| compound | system | theory | remark | result |
|---|---|---|---|---|
| amorphous InGaZnO4 (a-InGaZnO4) | Ga atom (bonded to 4 O; 2.46 Å from the defect) at interstitial H (charge -1; as a hydroxyl; nearest metals Ga at 2.5 Å, Ga at 2.7 Å, In at 2.8 Å, Ga at 3.2 Å and Zn at 3.2 Å) | LAK on r2SCAN geometries | such values missed their lab check; a learned potential made the glass; it may ionize in a larger cell; metals trap two of the electrons, and in HSE06 such forms are almost never as stable as charge +1; includes a lasting rearrangement of the glass | ⁷¹Ga quadrupolar coupling constant C_Q 14.3 MHz |
| amorphous Ga2O3 | Ga atom (bonded to 5 O; 3.71 Å from the defect) at an O vacancy holding one H (charge -1; as H on metal; the missing O was bonded to 4 Ga; nearest metals Ga at 1.2 Å, Ga at 1.5 Å, Ga at 3.2 Å, Ga at 3.4 Å and Ga at 3.4 Å) | LAK on r2SCAN geometries | such values missed their lab check; a learned potential made the glass; metals trap two of the electrons, and in HSE06 such forms are almost never as stable as charge +1 | ⁷¹Ga quadrupolar coupling constant C_Q 7.4 MHz |
| amorphous 1:3:2 indium-gallium-zinc oxide | Ga atom (bonded to 4 O at 1.81 to 1.87 Å), defect-free, melt-quenched sample 2 | r2SCAN | such values missed their lab check; a learned potential made the glass | ⁷¹Ga quadrupolar coupling constant C_Q 14.3 MHz; EFG asymmetry parameter η 0.23 |